DFT results

Within r2SCAN-D4//rev-vdW-DF2, solid Zr(C12H28N2Si2)2 (C12H28N2Si2 has SMILES C[Si](C)(C)[N-]C1CCCCC1[N-][Si](C)(C)C) (molecular solid, space group P31, 3 formula units in the primitive cell) (remark: the same calculation in rev-vdW-DF2 missed its lab check on differences between like compounds) is found to have an electronic sublimation energy (no vibrational corrections) of 125.8 kJ/mol, an estimated sublimation enthalpy ΔH_sub at 298 K (static ΔE_sub − 2RT) of 120.8 kJ/mol and a D4 dispersion contribution to the static sublimation energy of 99.1 kJ/mol.

Within r2SCAN+rVV10//rev-vdW-DF2, solid Cr(C12H13)2 (C12H13 has SMILES Cc1cc2c(C)ccc(C)[c-]2c1) (molecular crystal in the P21/c structure, primitive cell of 6 formula units) (remark: the same calculation in rev-vdW-DF2 missed its lab check on differences between like compounds) is found to have an electronic sublimation energy (no vibrational corrections) of 133.5 kJ/mol and an estimated sublimation enthalpy ΔH_sub at 298 K (static ΔE_sub − 2RT) of 128.6 kJ/mol.

Within PBE0-D4//rev-vdW-DF2, solid Sn(C12H20P)2 (C12H20P has SMILES CC(C)(C)c1ccc(C(C)(C)C)[p-]1) (molecular crystal, space group P21/c, 8 formula units per primitive cell, an ordered model of a disordered crystal) (remark: the same calculation in rev-vdW-DF2 missed its lab check on differences between like compounds) is found to have an electronic sublimation energy (no vibrational corrections) of 118.3 kJ/mol, an estimated sublimation enthalpy ΔH_sub at 298 K (static ΔE_sub − 2RT) of 113.3 kJ/mol and a D4 dispersion contribution to the static sublimation energy of 143.5 kJ/mol.

Within r2SCAN-D4//rev-vdW-DF2, the sublimation Ti2(iPr-amd)2Cl6(s) → Ti2(iPr-amd)2Cl6(g) (molecular crystal, space group P21/c, 2 formula units per primitive cell) (remark: the same calculation in rev-vdW-DF2 missed its lab check on differences between like compounds) is found to have an electronic sublimation energy (no vibrational corrections) of 163.7 kJ/mol, a molar enthalpy of sublimation at T = 298 K of 160.6 kJ/mol and a D4 dispersion contribution to the static sublimation energy of 95.5 kJ/mol.